Calculated properties

## In-substituted SiGe (F-43m, 3.7% In occupancy on the Si site, 8.7×10²⁰ cm⁻³), ordered-alloy model without spin-orbit coupling, periodic arrangement of neutral dopant atoms, undoped bulk r2SCAN cell dimensions
TASK on r2SCAN geometries results
remark: not checked against measurements; the Fermi level is uncertain
ε_v − ε_F: 0.353 eV
energy difference between the conduction band edge and the Fermi level (E_c − E_F): 1.257 eV

## Cd-substituted InP (F-43m, 3.12% Cd occupancy on the In site, 6.1×10²⁰ cm⁻³), periodic doping, neutral charge state, lattice vectors held at pristine r2SCAN+rVV10 values, SOC off
r²SCAN results
remark: not checked against measurements
valence band maximum minus Fermi energy for the pristine crystal with an equal number of holes in the rigid-band picture: 0.175 eV
density of states at the Fermi energy for a rigid-band model of the pristine host with equal hole density: 5.3e+21 per eV per cm³

## Si3Ge (P-4m2) with Ga on 6.25% of the Ge sites (7.5×10²⁰ cm⁻³), ordered alloy, periodic array of neutral dopants, at the undoped r2SCAN lattice, no spin-orbit coupling
LAK on r2SCAN geometries results
remark: not checked against measurements
valence band maximum minus Fermi energy for the pristine crystal with an equal number of holes in the rigid-band picture: 0.279 eV
density of states at the Fermi energy for a rigid-band model of the pristine host with equal hole density: 4.5e+21 per eV per cm³

## Si3Ge:B (P-4m2, [B] = 3.8×10²⁰ cm⁻³, 3.12% of Ge sites), ordered-alloy model without spin-orbit coupling, periodic arrangement of neutral dopant atoms, undoped bulk r2SCAN cell dimensions
TASK on r2SCAN geometries results
remark: not checked against measurements
hole Fermi energy (E_v − E_F) with the acceptors replaced by host atoms and their holes compensated by jellium: 0.209 eV

## Ge-substituted InAs (F-43m, 3.12% Ge occupancy on the As site, 5.6×10²⁰ cm⁻³), periodic doping, neutral charge state, lattice vectors held at pristine r2SCAN+rVV10 values, SOC off
HSE06 on r2SCAN geometries results
remark: not checked against measurements
hole Fermi energy (E_v − E_F) with the acceptors replaced by host atoms and their holes compensated by jellium: 0.193 eV

## GaN:Mg (P6_3mc, N_Mg = 9.2×10²⁰ cm⁻³, substitutional on 2.08% of the Ga sublattice), neutral dopants arranged periodically, fixed undoped r2SCAN cell, without spin-orbit interaction
LAK on r2SCAN geometries results
remark: not checked against measurements
hole Fermi energy (E_v − E_F) with the acceptors replaced by host atoms and their holes compensated by jellium: 0.133 eV

## SiGe (space group F-43m) doped with B to 1.5×10²¹ cm⁻³ (6.25% substitution of Si), ordered-alloy model without spin-orbit coupling, periodic arrangement of neutral dopant atoms, undoped bulk r2SCAN cell dimensions
LAK on r2SCAN geometries results
remark: not checked against measurements
hole Fermi energy (E_v − E_F) with the acceptors replaced by host atoms and their holes compensated by jellium: 0.440 eV

## 2H-MoSe2 (P63/mmc) with a substitutional As_Se density of 3.2×10²⁰ cm⁻³ (1% of the Se sublattice), layered bulk, periodic dopants (q = 0), undoped r2SCAN+rVV10 cell, w/o SOC
LAK on r2SCAN+rVV10 geometries results
remark: not checked against measurements
valence band maximum minus Fermi energy for the pristine crystal with an equal number of holes in the rigid-band picture: 0.182 eV
density of states at the Fermi energy for a rigid-band model of the pristine host with equal hole density: 2.7e+21 per eV per cm³

## GaAs (space group F-43m) doped with Si to 1.4×10²¹ cm⁻³ (6.25% substitution of As), neutral dopants arranged periodically, fixed undoped r2SCAN cell, without spin-orbit interaction
TASK on r2SCAN geometries results
remark: not checked against measurements
valence band maximum minus Fermi energy for the pristine crystal with an equal number of holes in the rigid-band picture: 0.364 eV
density of states at the Fermi energy for a rigid-band model of the pristine host with equal hole density: 6.1e+21 per eV per cm³

## 2H-MoS2 (P63/mmc) with As on 2.08% of the S sites (7.7×10²⁰ cm⁻³), bulk layered crystal, periodic array of neutral dopants, at the undoped r2SCAN+rVV10 lattice, no spin-orbit coupling
r2SCAN on r2SCAN+rVV10 geometries results
remark: not checked against measurements
hole Fermi energy (E_v − E_F) with the acceptors replaced by host atoms and their holes compensated by jellium: 0.380 eV

## 2H-MoS2 (P63/mmc) with Ta on 4.17% of the Mo sites (7.7×10²⁰ cm⁻³), bulk layered crystal, periodic array of neutral dopants, at the undoped r2SCAN+rVV10 lattice, no spin-orbit coupling
HSE06 on r2SCAN+rVV10 geometries results
remark: not checked against measurements
hole Fermi energy (E_v − E_F) with the acceptors replaced by host atoms and their holes compensated by jellium: 0.426 eV

## Cd-substituted GaAs (F-43m, 3.7% Cd occupancy on the Ga site, 8.1×10²⁰ cm⁻³), neutral dopants arranged periodically, fixed undoped r2SCAN cell, without spin-orbit interaction
LAK on r2SCAN geometries results
remark: not checked against measurements
valence band maximum minus Fermi energy for the pristine crystal with an equal number of holes in the rigid-band picture: 0.247 eV
density of states at the Fermi energy for a rigid-band model of the pristine host with equal hole density: 5.2e+21 per eV per cm³

## 2H-WS2 (P63/mmc) with a substitutional Ta_W density of 7.7×10²⁰ cm⁻³ (4.17% of the W sublattice), layered bulk, periodic dopants (q = 0), undoped r2SCAN+rVV10 cell, w/o SOC
HSE06 on r2SCAN+rVV10 geometries results
remark: not checked against measurements
ε_v − ε_F: 0.443 eV
energy difference between the conduction band edge and the Fermi level (E_c − E_F): 1.932 eV

## crystalline germanium (Fd-3m) doped to 1.4×10²¹ cm⁻³ with substitutional gallium (3.12 atomic percent), neutral dopants on a regular lattice, r2SCAN cell of the dopant-free crystal, SOC off, L valley used for the CBM
r²SCAN results
remark: not checked against measurements
valence band maximum minus Fermi energy for the pristine crystal with an equal number of holes in the rigid-band picture: 0.495 eV
density of states at the Fermi energy for a rigid-band model of the pristine host with equal hole density: 4.8e+21 per eV per cm³

## 2H polytype of WSe2 (P63/mmc) with phosphorus replacing 6.25% of the selenium (2.0×10²¹ dopant atoms per cm³), layered bulk, periodic dopants (q = 0), undoped r2SCAN+rVV10 cell, w/o SOC
LAK on r2SCAN+rVV10 geometries results
remark: not checked against measurements; the sampled k-points may miss some valleys
hole Fermi energy (E_v − E_F) with the acceptors replaced by host atoms and their holes compensated by jellium: 0.478 eV

## 2H-WS2 (P63/mmc) with a substitutional Nb_W density of 3.7×10²⁰ cm⁻³ (2% of the W sublattice), layered bulk, periodic dopants (q = 0), undoped r2SCAN+rVV10 cell, w/o SOC
LAK on r2SCAN+rVV10 geometries results
remark: not checked against measurements
ε_v − ε_F: 0.258 eV
energy difference between the conduction band edge and the Fermi level (E_c − E_F): 1.422 eV

## Mg-doped GaN (P63mc, 2.78% of Ga sites substituted, 1.2×10²¹ cm⁻³), neutral dopants arranged periodically, fixed undoped r2SCAN cell, without spin-orbit interaction
r²SCAN results
remark: not checked against measurements
valence band maximum minus Fermi energy for the pristine crystal with an equal number of holes in the rigid-band picture: 0.160 eV
density of states at the Fermi energy for a rigid-band model of the pristine host with equal hole density: 1.2e+22 per eV per cm³

## InAs (space group F-43m) doped with Be to 1.1×10²¹ cm⁻³ (6.25% substitution of In), periodic doping, neutral charge state, lattice vectors held at pristine r2SCAN+rVV10 values, SOC off
LAK on r2SCAN geometries results
remark: not checked against measurements
hole Fermi energy (E_v − E_F) with the acceptors replaced by host atoms and their holes compensated by jellium: 0.271 eV

## diamond-structure Si (Fd-3m) in which Al replaces 1.85% of the atoms (N_Al = 9.2×10²⁰ cm⁻³), neutral dopants arranged periodically, fixed undoped r2SCAN cell, without spin-orbit interaction
HSE06 on r2SCAN geometries results
remark: not checked against measurements
hole Fermi energy (E_v − E_F) with the acceptors replaced by host atoms and their holes compensated by jellium: 0.294 eV

## SiGe (F-43m) with Al on 3.7% of the Si sites (8.7×10²⁰ cm⁻³), ordered alloy, periodic array of neutral dopants, at the undoped r2SCAN lattice, no spin-orbit coupling
HSE06 on r2SCAN geometries results
remark: not checked against measurements
ε_v − ε_F: 0.324 eV
energy difference between the conduction band edge and the Fermi level (E_c − E_F): 1.319 eV

## SiGe (space group F-43m) doped with In to 1.5×10²¹ cm⁻³ (6.25% substitution of Ge), ordered-alloy model without spin-orbit coupling, periodic arrangement of neutral dopant atoms, undoped bulk r2SCAN cell dimensions
r²SCAN results
remark: not checked against measurements
valence band maximum minus Fermi energy for the pristine crystal with an equal number of holes in the rigid-band picture: 0.451 eV
density of states at the Fermi energy for a rigid-band model of the pristine host with equal hole density: 5.5e+21 per eV per cm³

## InP (F-43m) with Mg on 3.7% of the In sites (7.3×10²⁰ cm⁻³), periodic array of neutral dopants, at the undoped r2SCAN+rVV10 lattice, no spin-orbit coupling
r²SCAN results
remark: not checked against measurements
ε_v − ε_F: 0.185 eV
energy difference between the conduction band edge and the Fermi level (E_c − E_F): 1.308 eV

## 4H-SiC (P63mc) doped with gallium to 1.0×10²¹ cm⁻³ (2.08% of the silicon sites), neutral impurity under periodic boundary conditions, hexagonal-layer site surrounded by 4 C, site-symmetry group 3m, cell held at the undoped r2SCAN lattice, without spin-orbit coupling
LAK on r2SCAN geometries results
remark: not checked against measurements; another form is close in energy, and other methods may prefer it
hole Fermi energy (E_v − E_F) with the acceptors replaced by host atoms and their holes compensated by jellium: 0.165 eV

## InP (space group F-43m) doped with Cd to 1.2×10²¹ cm⁻³ (6.25% substitution of In), periodic doping, neutral charge state, lattice vectors held at pristine r2SCAN+rVV10 values, SOC off
LAK on r2SCAN geometries results
remark: not checked against measurements
ε_v − ε_F: 0.232 eV
energy difference between the conduction band edge and the Fermi level (E_c − E_F): 1.807 eV

## 2H polytype of MoSe2 (P63/mmc) with niobium replacing 12.5% of the molybdenum (2.0×10²¹ dopant atoms per cm³), layered bulk, periodic dopants (q = 0), undoped r2SCAN+rVV10 cell, w/o SOC
LAK on r2SCAN+rVV10 geometries results
remark: not checked against measurements; the sampled k-points may miss some valleys
hole Fermi energy (E_v − E_F) with the acceptors replaced by host atoms and their holes compensated by jellium: 0.471 eV

## InAs (F-43m) with C on 1.56% of the As sites (2.8×10²⁰ cm⁻³), periodic array of neutral dopants, at the undoped r2SCAN+rVV10 lattice, no spin-orbit coupling
r²SCAN results
remark: not checked against measurements
valence band maximum minus Fermi energy for the pristine crystal with an equal number of holes in the rigid-band picture: 0.115 eV
density of states at the Fermi energy for a rigid-band model of the pristine host with equal hole density: 3.7e+21 per eV per cm³

## InP (F-43m) with Si on 3.7% of the P sites (7.3×10²⁰ cm⁻³), periodic array of neutral dopants, at the undoped r2SCAN+rVV10 lattice, no spin-orbit coupling
HSE06 on r2SCAN geometries results
remark: not checked against measurements
ε_v − ε_F: 0.204 eV
energy difference between the conduction band edge and the Fermi level (E_c − E_F): 1.452 eV

## Be-substituted GaAs (F-43m, 1.56% Be occupancy on the Ga site, 3.4×10²⁰ cm⁻³), neutral dopants arranged periodically, fixed undoped r2SCAN cell, without spin-orbit interaction
TASK on r2SCAN geometries results
remark: not checked against measurements
hole Fermi energy (E_v − E_F) with the acceptors replaced by host atoms and their holes compensated by jellium: 0.151 eV

## V-substituted 2H-WSe2 (P63/mmc, 2% of W replaced, N_V = 3.2×10²⁰ cm⁻³), layered bulk, periodic dopants (q = 0), undoped r2SCAN+rVV10 cell, w/o SOC
TASK on r2SCAN+rVV10 geometries results
remark: not checked against measurements; the sampled k-points may miss some valleys
hole Fermi energy (E_v − E_F) with the acceptors replaced by host atoms and their holes compensated by jellium: 0.210 eV

## 4H-SiC (space group P6₃mc) with 0.781% of the Si atoms replaced by Ga (3.8×10²⁰ cm⁻³), neutral impurity under periodic boundary conditions, hexagonal-layer site surrounded by 4 C, site-symmetry group 3m, cell held at the undoped r2SCAN lattice, without spin-orbit coupling
r²SCAN results
remark: not checked against measurements; another form is close in energy, and other methods may prefer it
valence band maximum minus Fermi energy for the pristine crystal with an equal number of holes in the rigid-band picture: 0.085 eV
density of states at the Fermi energy for a rigid-band model of the pristine host with equal hole density: 6.7e+21 per eV per cm³

## Ga-substituted SiGe (F-43m, 3.12% Ga occupancy on the Si site, 7.3×10²⁰ cm⁻³), ordered-alloy model without spin-orbit coupling, periodic arrangement of neutral dopant atoms, undoped bulk r2SCAN cell dimensions
LAK on r2SCAN geometries results
remark: not checked against measurements
hole Fermi energy (E_v − E_F) with the acceptors replaced by host atoms and their holes compensated by jellium: 0.289 eV

## SiGe (F-43m) with Ga on 3.7% of the Si sites (8.7×10²⁰ cm⁻³), ordered alloy, periodic array of neutral dopants, at the undoped r2SCAN lattice, no spin-orbit coupling
LAK on r2SCAN geometries results
remark: not checked against measurements
hole Fermi energy (E_v − E_F) with the acceptors replaced by host atoms and their holes compensated by jellium: 0.320 eV